Zn₂PBr, sheet, bilayer, parallel stacking, Br over Br by RPBE -> theoretical E_gap 0.22 eV
Mg₂SeSO₂ (space group R3m, No. 160), superlattice with a 2 + 2 repeat by PBEsol -> ΔEf -1.29 eV/atom